Compound & Space group & Case & Method & CBM depth below vacuum [eV] & observed \\
\hline
cubic AlN & F4̄3m & (110) surface plane, 6.2-Å-thick slab & DFT-PBE & 3.3 & AlN (P63mc): electron affinity = 1.9 eV \\
trigonal GeSe₂ & P3̄m1 & two-dimensional crystal, 1-layer & RPBE+D3 & 5.2 & - \\